Calculated properties

In₃Sb₃SeTe₅S₃ in Cm
functional: MS2
remark: doubtful: it includes the strain energy of another functional's geometry
mixing energy relative to In₃Sb₃SeTe₈ and In₃Sb₃SeS₈ in the Cm structure: 23.47 meV atom⁻¹